Simulation summary

Within GGA-PBEsol, CdGa2 (space group I41/amd, #141) is found to have a near-Fermi-level density of states (DOS, window half-width ≈ 0.4 eV) of 0.388 states/eV per atom and a max. Γ phonon freq. (computed cell) of 235.1 1/cm.

Within HSE, CrCu2ScN (space group P4/mmm, #123) (remark: doubtful) is found to have a heat of formation of 0.13 eV atom⁻¹.

Pd2Fe7 (space group P-31m, #162) (lattice fixed to that of Co2Fe7) was studied in HSEsol, where its near-Fermi-level density of states (DOS, window half-width ≈ 0.2 eV) equals 0.386 states/eV per atom, its spin polarisation in the vicinity of the Fermi level equals -58.99 % and its max. atomic spin moment ms equals 2.848 Bohr magnetons.

Ir2NiSi6 (space group P-3m1, #164) was studied in rSCAN, where its average volume per atom equals 14.6 Å³ per atom.

Within PET-OMat-S (machine-learned potential), CdBe4SSe4 (space group I-4m2, #119) is found to have a Voigt–Reuss–Hill shear modulus of 39.85 GPa, an E_Hill of 100.2 GPa, an elastic stiffness coefficient c11 of 128.7 GPa, an elastic stiffness coefficient c12 of 25.10 GPa, an elastic stiffness coefficient c13 of 49.35 GPa and an elastic stiffness coefficient c33 of 116.4 GPa.

LiSr2AgO4 (space group P4/mmm, #123) (uniaxial strain ε = +3% along [001]) was studied in HSEsol, where its minimum optical phonon frequency ω_min at the Γ point (imaginary modes negative) equals 90.39 1/cm.

Ta10CoRh (space group I4/mmm) was studied in HSE, where its heat of formation equals -0.08 eV atom⁻¹.

Ga2Al2N3As (space group P3m1) was studied in r²SCAN, where its minimum optical phonon frequency ω_min at the Γ point (imaginary modes negative) equals 62.33 1/cm.